We ran LDA + Kubo-Greenwood on PBEsol geometries on random substitution of aluminum by copper in RhAl (Pm-3m) (6% of Al sites, equivalent to 2.8 per 100 total lattice sites, no thermal vibrations, isotropic average) (remark: not checked against measurements; the extrapolation to zero broadening is over 20% unsure) and found that its electrical resistivity in the T → 0 limit is 14.3 uOhm cm and its concentration-normalised residual resistivity of the defects is 5.1 μΩ cm per % of sites.

When gaseous RhCp(C2Me2)(CO)⁻ (doublet, rearranged, anion of: (2-butyne)(carbonyl)(cyclopentadienyl)rhodium) is calculated with ωB97X-D3(BJ), the Hirshfeld charge of the rhodium atom is 0.26 e and the integrated spin density on the Rh atom (Hirshfeld partitioning) is 0.72.